With r2SCAN, we obtain for Bi6MoO12 (space group R-3) a formation energy of -1.5 eV per atom. With r2SCAN, we obtain for RbSmO2 (space group R-3m) a formation energy of -2.9 eV per atom. Calculations on Fe-langasite Ba3Fe3NbSi2O14 with r²SCAN+U yield a formation energy of -2.8 eV per atom. With r2SCAN, we obtain for ordered GaAs0.75P0.25 (space group P-43m) a formation energy of -0.5 eV per atom.